{"compound": "thermally driven ALD of Co on Co(0001) with cobalt 2,4-pentanedionate, Co(C5H7O2)2, followed by CH₃CH(CH₃)OH", "system": "doses: 10 Pa for 2 s then 100 Pa for 10 s, with 5 s purges, acac: acetylacetonate", "method": "a mean-field microkinetic model on optB88-vdW//rev-vdW-DF2 (worse than guessing on published processes)", "remark": "this model missed its lab check; the model has no sink for the precursor's carbon, so any that stays limits growth; saturation is unsure, as dense layers rebuild the surface; no growth of Co, with solid C favoured; that may be false, as this functional puts deposition too far uphill", "net Co growth per cycle (100 °C) [atoms/nm²]": 0.00, "net Co growth per cycle (200 °C) [atoms/nm²]": 0.00, "net Co growth per cycle (300 °C) [atoms/nm²]": 0.00, "net Co growth per cycle (400 °C) [atoms/nm²]": 0.00}